DFT results

| formula | symmetry | theory | result |
|---|---|---|---|
| monoclinic Ti2MoCr intermetallic | C2/m | r2SCAN | atomic volume 15.5 Å^3/atom |
| monoclinic Ti8C2N3 | C2/m | r2SCAN | bulk elastic modulus 192 GPa |